Simulation summary

crystal  symmetry  system  method  remark  total reaction energy per atom removed [eV]
α-AlF3(01-12) plus one AlF3 unit  -  reaction Al* + 3 F* + CH4(g) → AlF2(CH3)(g) + HF(g) at the added Al atom (originally bonded to 5 F), 1.92 nm² surface cell  RPBE//r2SCAN+rVV10  r2SCAN+rVV10 missed its lab check on which materials etch  3.45
β-ZrF4(100) plus one ZrF4 formula unit  -  reaction Zr* + 4 F* + 2 NH3(g) → ZrF4(NH3)2(g) at the added Zr atom (originally bonded to 6 F), 1.54 nm² surface cell  HSE06-D3(BJ)//r2SCAN+rVV10  not checked against measurements  -0.15
crystalline Al2O3  R-3c  etch reaction 1/2 Al2O3(s) + 3 H(Me2amd)(g) → Al(Me2amd)3(g) + 1.5 H2O(g) (Me2amd = N,N'-dimethylacetamidinate)  rev-vdW-DF2//r2SCAN+rVV10  only r2SCAN+rVV10 has a lab check's verdict  1.59